diffusion of the pair of substitutional Al and a vacancy on Ni sites along the (011) twin boundary in MnP-type NiSi by RPBE (remark: not checked against measurements) -> point-defect segregation energy from bulk NiSi (negative if exothermic) -0.62 eV